DFT results

Crystal  Symmetry  Case  Method  Remark  Electron effective mass [m_e]  measured
trigonal NaIrS<sub>2</sub>  P-3m1  -  LDA  -  0.36  -
orthorhombic Cs<sub>2</sub>PtTe<sub>2</sub>  Immm  -  PBEsol  -  0.58  -
rhombohedral Li<sub>4</sub>SrAs<sub>2</sub>  R-3m  -  WC  -  0.38  -
rock-salt MgSe  Fm-3m  at 2 GPa  PBEsol  -  0.29  -
tetragonal K<sub>2</sub>CaH<sub>4</sub>  I4/mmm  -  LDA  -  0.87  -
LiNbO3-type zinc metastannate  -  under uniaxial strain of +1.2% in the [1-100] direction  WC  -  0.18  -
triclinic C<sub>16</sub>H<sub>48</sub>Ge<sub>4</sub>Al<sub>2</sub>P<sub>2</sub>  P-1  -  r2SCAN+rVV10  -  3.38  -
ScGeBiTe<sub>4</sub>  -  sheet, isotropic in-plane strain of +1.5%  r²SCAN  -  0.50  -
LiTiIrSn  F-43m  -  BLYP  -  0.90  -
orthorhombic potassium tantalate (KTaO<sub>3</sub>)  Cmmm  -  AM05  -  0.44  KTaO3 (perovskite, Pm-3m): electron mass 0.8 m_e (density-of-states, Seebeck coefficient)
tetragonal RbKTiCl<sub>6</sub>  I-4  -  r²SCAN  doubtful  2.58  -
monoclinic Na<sub>2</sub>BaSrB<sub>2</sub>O<sub>6</sub>  Cm  biaxial ε<sub>∥</sub> = +1%, (100) plane  r²SCAN  -  0.54  -
monoclinic Ga<sub>2</sub>F<sub>3</sub>  C2/m  -  PBEsol  -  0.68  -
orthorhombic MgHg<sub>2</sub>Zn<sub>2</sub>Te<sub>5</sub>  C222<sub>1</sub>  -  r²SCAN  -  0.08  -
rhombohedral KNaSr<sub>2</sub>Cl<sub>6</sub>  R3  -2.4% (10-10) biaxial strain, out-of-plane dimension fixed  OFR2  -  0.45  -
tetragonal NOBrF<sub>4</sub>  I4cm  pressure: 1 GPa  rev-vdW-DF2  -  2.23  -